First-principles data

formula & system & method & mean anion–cation relative displacement [Å] & path-averaged dynamical charge of the anion [e] \\
\hline
vacancy-compensated La-doped Pca2₁ HfO₂, La on 6.25% of cation sites and vacancies on 1.56% of O sites & (111) film at -1% biaxial strain, one quasi-random Hf30La2O63 cell, uniform polarization reversal with oxygen crossing the cation planes, through Pbcm & r2SCAN+rVV10 & 0.676 & -2.05 \\
Hf₀.₅Zr₀.₅O₂ in space group Pca2₁ (No. 29) & (101) film at 0% biaxial strain, one quasi-random Hf16Zr16O64 cell, uniform polarization reversal with oxygen crossing the cation planes, through Pbcm & r2SCAN+rVV10 & 0.691 & -2.03 \\